formula, theory, remark, result
sodium atom replacing tungsten in a free-standing 2H-WSe2 monolayer, r2SCAN+rVV10, not checked against measurements, formation energy when neutral (from bcc Na and bcc W) 3.83 eV
H adatom on free-standing monolayer SnSe (puckered), hybrid DFT (HSE06), not checked against measurements, formation energy when neutral (from H2 gas) 1.29 eV